Calculated properties

With HSEsol, we obtain for a nanosheet of MoSSe (remark: doubtful) an ionization energy of 5.78 eV.
With PW91, we obtain for a nanosheet of CdCl4Mn an ionization energy of 6.76 eV.
Calculations on a sheet of Bi2S3 (+3.6% biaxial strain in its plane) with rSCAN yield an ionization energy of 6.80 eV.
With r2SCAN, we obtain for a nanosheet of PtS3SeZr (remark: doubtful) an ionization energy of 6.43 eV.
With revTPSS, we obtain for a nanosheet of AsPSi2 (under an in-plane biaxial strain of +4%) (remark: doubtful) an ionization energy of 5.70 eV.
Calculations on a nanosheet of CaH2O2 with rSCAN yield an ionization energy of 5.30 eV.
Calculations on a nanosheet of SSe3W2 with r2SCAN+rVV10 (remark: doubtful) yield an ionization energy of 5.64 eV.
With PBEsol, we obtain for a nanosheet of InS an ionization energy of 6.40 eV.
With LDA, we obtain for a nanosheet of Mo3S4Se2 (under an in-plane biaxial strain of -1%) (remark: doubtful) an ionization energy of 6.17 eV.
Calculations on a nanosheet of BiS3Sb with PBE (remark: doubtful) yield an ionization energy of 6.03 eV.
With HSE06, we obtain for a sheet of ZnWO4 (+2% biaxial strain in its plane) an ionization energy of 8.76 eV.
With r2SCAN, we obtain for a nanosheet of MoS4W an ionization energy of 6.02 eV.
Calculations on a nanosheet of Al4SSe2Te (uniaxial strain εyy = +1%, y in-plane and ⊥ shortest lattice vector) with PBEsol (remark: doubtful) yield an ionization energy of 5.31 eV.
With HSE06, we obtain for a sheet of GeS (on the lattice of GeSe) an ionization energy of 5.75 eV.
Calculations on a nanosheet of SbScSe2Te with PBEsol (remark: doubtful) yield an ionization energy of 5.16 eV.
Calculations on a nanosheet of AlN (uniaxial strain of +0.8% parallel to the shortest primitive vector) with PBEsol yield an ionization energy of 5.41 eV.